DFT results

Ag1 Cl6 Tl2 V1 (space group C2/m, No. 12); r2SCAN+U+rVV10; calculated band gap: 1.29 eV
Ba1 Pt1 Si1 Sr1 (space group R3m, No. 160); HSE06; calculated band gap: 0.00 eV
C6H4Ag2N2O5 (space group P21/c, No. 14); HSE06; calculated band gap: 2.90 eV
Cs1 Pt1 Se3 U1 (space group Cmcm, No. 63); HSE06; calculated band gap: 0.00 eV
At2 Cs4 O1 (space group I4/mmm, No. 139); HSE06; calculated band gap: 1.74 eV
Sc3Fe2Si3 (space group Cmcm); r2SCAN; calculated band gap: 0.00 eV
Mo1 N2 Y1 (space group Pnma, No. 62); HSE06; calculated band gap: 0.00 eV
C16H24Br4N2Zn (space group P1, No. 1); HSE06; calculated band gap: 4.17 eV
Cl6 Cs1 Na2 Ti1 (space group P1, No. 1); HSE06; calculated band gap: 2.78 eV
Ce2 Cu1 In8 (space group P4/mmm, No. 123); r2SCAN; calculated band gap: 0.00 eV
Hf2 Mg1 Sc4 (space group R-3m, No. 166); r2SCAN; calculated band gap: 0.00 eV
F2 In1 V1 (space group R-3m, No. 166); HSE06; calculated band gap: 0.00 eV
C15H17N3O4 (space group P-1, No. 2); HSE06; calculated band gap: 3.52 eV
Cs4Ca3InBr12 (space group Im-3m); r2SCAN+rVV10; calculated band gap: 0.36 eV
HgCdO2 (space group R-3m); HSE06; calculated band gap: 1.92 eV
EuNbO3 (space group Imma); HSE06; calculated band gap: 0.00 eV